{"compound": "Na6GeSe", "space_group": "P-6m2", "method": "DFT-PBE", "average DOS within approximately ±0.4 eV of the Fermi level [states/eV per atom]": 0.270}
{"compound": "As1 Bi1 In1 Sb1", "space_group": "R3m, no. 160", "method": "DFT-PBE", "average DOS within approximately ±0.4 eV of the Fermi level [states/eV per atom]": 0.555}
{"compound": "Ni3 S4", "space_group": "I4_1/amd, no. 141", "method": "DFT (LDA)", "average DOS within approximately ±0.4 eV of the Fermi level [states/eV per atom]": 0.587}
{"compound": "rutile VO2", "system": "under +2.4% of biaxial strain in the (001) plane", "method": "LDA (VWN)", "average DOS within approximately ±0.4 eV of the Fermi level [states/eV per atom]": 0.652, "spin polarization near EF [%]": 48.64, "largest local magnetic moment (spin contribution) [μB]": 0.752}
{"compound": "Ag1 F1", "space_group": "I4/mmm, no. 139", "method": "DFT-PBEsol", "average DOS within approximately ±0.4 eV of the Fermi level [states/eV per atom]": 0.184}
{"compound": "MnP-type PdGe", "space_group": "Pnma", "system": "Si substituting for Ge, 12.5% Si", "method": "DFT-PBEsol", "average DOS within approximately ±0.4 eV of the Fermi level [states/eV per atom]": 0.279}
{"compound": "Cr2 Mo1 N4 W1", "space_group": "P3m1, no. 156", "system": "titanium dopant on a molybdenum site (Ti_Mo), 1 in 4", "method": "DFT-PBEsol", "average DOS within approximately ±0.4 eV of the Fermi level [states/eV per atom]": 0.578}
{"compound": "W", "method": "DFT-PBEsol", "average DOS within approximately ±0.4 eV of the Fermi level [states/eV per atom]": 0.465}
{"compound": "N2 Nb1 Ti1", "space_group": "Pmm2, no. 25", "system": "carbon dopant on a nitrogen site (C_N) (next to 4 Nb and 2 Ti), 25% C", "method": "DFT-PBE", "average DOS within approximately ±0.4 eV of the Fermi level [states/eV per atom]": 0.672}
{"compound": "Co1 Ni1 Pt2 Si2", "space_group": "R3m, no. 160", "method": "DFT (LDA)", "average DOS within approximately ±0.4 eV of the Fermi level [states/eV per atom]": 0.446}
{"compound": "Se4 Ta1 Ti1", "space_group": "P-6m2, no. 187", "system": "neutral titanium self-interstitial (Ti_i), 24-atom cell", "method": "optB88-vdW", "average DOS within approximately ±0.4 eV of the Fermi level [states/eV per atom]": 0.609}
{"compound": "ScNiSi", "space_group": "Pnma", "system": "Hf substituting for Sc, 25% Hf", "method": "DFT-r2SCAN", "average DOS within approximately ±0.4 eV of the Fermi level [states/eV per atom]": 0.475}
{"compound": "Cr1 N3 Ti2", "space_group": "C2/m, no. 12", "method": "DFT (LDA)", "average DOS within approximately ±0.4 eV of the Fermi level [states/eV per atom]": 0.452, "spin polarization near EF [%]": -2.83, "largest local magnetic moment (spin contribution) [μB]": 1.760}
{"compound": "Al2 C1 S1", "space_group": "R-3m, no. 166", "system": "neutral sulfur antisite on the aluminum site (S_Al), 28-atom cell", "method": "DFT-PBEsol", "average DOS within approximately ±0.4 eV of the Fermi level [states/eV per atom]": 0.094}
{"compound": "Ag4In7Bi", "space_group": "Amm2", "system": "Cd substituting for In (site 2 of 5), 3.57% Cd", "method": "optB88-vdW", "remark": "doubtful", "average DOS within approximately ±0.4 eV of the Fermi level [states/eV per atom]": 0.358}
{"compound": "C1 Ge1 Si2", "space_group": "P3m1, no. 156", "method": "revTPSS", "average DOS within approximately ±0.4 eV of the Fermi level [states/eV per atom]": 0.216}
{"compound": "Mo2GaC MAX phase", "space_group": "P63/mmc", "system": "neutral Mo vacancy, 32-atom cell", "method": "DFT-r2SCAN", "average DOS within approximately ±0.4 eV of the Fermi level [states/eV per atom]": 0.495}
{"compound": "Se4 Sn1 Zr1", "space_group": "P2/m, no. 10", "system": "tellurium dopant on a selenium site (Te_Se) (next to 2 Sn and 1 Zr), 1 in 16", "method": "PBE+D3(BJ)", "average DOS within approximately ±0.4 eV of the Fermi level [states/eV per atom]": 0.268}
{"compound": "Ti2TaNbRu4", "space_group": "P4/mmm", "system": "Bi substituting for Ta, 1 in 4", "method": "DFT-PBEsol", "remark": "doubtful", "average DOS within approximately ±0.4 eV of the Fermi level [states/eV per atom]": 0.773}
{"compound": "Al3 Ta1", "space_group": "Cmmm, no. 65", "system": "tungsten dopant on a tantalum site (W_Ta), 1 in 9", "method": "DFT-r2SCAN", "average DOS within approximately ±0.4 eV of the Fermi level [states/eV per atom]": 0.446}
{"compound": "Ge1 Si1 W1", "space_group": "I4mm, no. 107", "system": "indium dopant on a silicon site (In_Si), 1 in 9", "method": "DFT-PBEsol", "average DOS within approximately ±0.4 eV of the Fermi level [states/eV per atom]": 0.227}
{"compound": "Ca2 Cu1 Ge1", "space_group": "Amm2, no. 38", "system": "cadmium dopant on a copper site (Cd_Cu), 25% Cd", "method": "DFT-r2SCAN", "average DOS within approximately ±0.4 eV of the Fermi level [states/eV per atom]": 0.582}
{"compound": "Pt2PbO4", "space_group": "P-1", "system": "N substituting for O (site 4 of 4), 12.5% N", "method": "DFT-r2SCAN", "average DOS within approximately ±0.4 eV of the Fermi level [states/eV per atom]": 0.307}
{"compound": "C4 Nb1 Ti7", "space_group": "R3m, no. 160", "system": "chlorine dopant on a carbon site (Cl_C) (next to 1 Nb and 5 Ti), 12.5% Cl", "method": "PW91", "average DOS within approximately ±0.4 eV of the Fermi level [states/eV per atom]": 0.747}
{"compound": "rock-salt ZrN", "space_group": "Fm-3m", "method": "PW91", "average DOS within approximately ±0.4 eV of the Fermi level [states/eV per atom]": 0.324}
{"compound": "Pt1 Se1 Te1", "space_group": "P3m1, no. 156", "system": "antimony dopant on a tellurium site (Sb_Te), 25% Sb", "method": "DFT-PBEsol", "average DOS within approximately ±0.4 eV of the Fermi level [states/eV per atom]": 0.275}
{"compound": "NiAs-type AuSn", "system": "cadmium dopant on a tin site (Cd_Sn), 1 in 16", "method": "DFT-PBE", "average DOS within approximately ±0.4 eV of the Fermi level [states/eV per atom]": 0.345}
{"compound": "δ-Ni2Si", "system": "neutral vacant silicon site (Va_Si), 24-atom cell", "method": "DFT-PBEsol", "average DOS within approximately ±0.4 eV of the Fermi level [states/eV per atom]": 0.482}
{"compound": "Pd1 Pt3 Si4", "space_group": "Pmc2_1, no. 26", "method": "LAK", "average DOS within approximately ±0.4 eV of the Fermi level [states/eV per atom]": 0.253}
{"compound": "orthorhombic PdSe2", "space_group": "Pbca, no. 61", "system": "neutral copper interstitial defect (Cu_i), 24-atom cell", "method": "rVV10", "average DOS within approximately ±0.4 eV of the Fermi level [states/eV per atom]": 0.560}
{"compound": "Pt1 Ti2 V1", "space_group": "Fm-3m, no. 225", "system": "silver dopant on a platinum site (Ag_Pt), 1 in 8", "method": "DFT-PBE", "average DOS within approximately ±0.4 eV of the Fermi level [states/eV per atom]": 0.999, "spin polarization near EF [%]": -33.64, "net spin magnetic moment per cell [μB]": 6.26, "largest local magnetic moment (spin contribution) [μB]": 0.911}
{"compound": "Pb3 Y5", "space_group": "P6_3/mcm, no. 193", "system": "neutral hydrogen interstitial defect (H_i), 32-atom cell", "method": "DFT-r2SCAN", "average DOS within approximately ±0.4 eV of the Fermi level [states/eV per atom]": 0.576}